DFT (PBE) run on monoclinic YSc4N5 (100) (space group No. 12), 14.1 Å thick film finished: ionization potential (IP) = 3.81 eV
HSE06@PBE run on Al2InGaO6 (space group P-3m1) finished: theoretical largest gap near E_F = 4.140 eV, theoretical E_LUMO − E_HOMO = 4.140 eV
HSE06+D3(BJ) run on monoclinic Cs5AgSe2S (space group No. 8) (remark: doubtful: it includes the strain energy of another functional's geometry) finished: ΔE_mix vs. P31m Cs5AgSe3 and P31m Cs5AgS3 = -0.541 meV atom⁻¹
r2SCAN meta-GGA run on orthorhombic SnSeS (space group No. 74), point defect V_S⁰, 24-atom simulation cell, with respect to the elemental phases finished: E_form = 1.69 eV
optB88-vdW run on monoclinic Ge3STe2 (space group No. 8) finished: theoretical largest gap near E_F = 0.537 eV, theoretical E_LUMO − E_HOMO = 0.537 eV
DFT (PBEsol) run on tetragonal PdGa5 (space group No. 140), point defect In_Pd, site fraction 1/4 finished: a-axis length = 6.466 Å, lattice parameter c = 10.21 Å, avg. dopant–NN distance (10 neighbors) = 2.827 Å, change in average atomic volume = 4.880 %
PW91 run on Zr2CSn MAX phase (space group No. 194), point defect Si_C, site fraction 1/8 finished: N(E) within ~0.4 eV of E_F = 0.405 states/eV per atom
DFT-LDA run on trigonal HfZrSSe3 (space group No. 156), point defect V_Hf⁰, simulation box of 24 atoms (remark: doubtful) finished: total spin magnetic moment of the cell = 0.015 μB, maximum spin magnetic moment on a single atom = 0.001 μB